Simulation summary

According to hybrid DFT (HSE06), Ag3 As1 S4 [I-42m] has an energy of formation of -0.16 eV per atom.
At the DFT (r2SCAN) level, B1 H3 Li1 [C2/m] shows a shear modulus of 21 GPa and a Young's modulus of 52 GPa.
At the derived from the RPA on the spins' coupling (on r²SCAN+U's orbitals) level, Ca1 Cl2 Co4 O12 Te4 [C2/c] (remark: too small to rank the orders) shows a lead of the best antiparallel order over parallel spins by the RPA of 3.5 meV per magnetic atom.
According to the RPA on formation and cohesion (on r²SCAN's orbitals), Sr2P2S6 [P21/c] has a cohesive energy by the RPA of 3.94 eV per atom and a formation energy by the RPA of -1.33 eV per atom.